## AlN (P63mc), cleavage through a sheet of Mg on Al sites in the (10-10) plane, wurtzite structure, 1.62 Mg per nm² or 1 per 4 primitive cells of the plane, neutral cell, cut between atomic planes 1.79 Å apart, with Al and N outermost on both sides
PBEsol on rescaled r2SCAN geometries results
remark: not checked against measurements; may depend on the slab's thickness
change in relaxed work of separation per Mg atom (bulk-to-surface segregation energy, negative if embrittling): -1.60 eV
relative shift of the relaxed separation work from the pure-crystal value: -8.8 %
relaxed work of separation W_sep (both surfaces combined): 4.28 J/m²